r²SCAN gives C14 Laves phase TiFe2 (P6_3/mmc) a width of hyperbolic range of 0.00 eV and a mean interband ε2 from 800 to 2500 nm of 43.